Calculated properties

HSE06 hybrid DFT predicts that ScGe2SbTe5 in P3m1 (under biaxial strain of -3% in the (0001) plane, other dimensions fixed) (remark: doubtful: the step to a band edge, which was taken from another method's bands, may not hold here) has a calculated band gap of 0.47 eV.
revPBE gives TaNbSe8 in P422 a calculated band gap of 0.00 eV.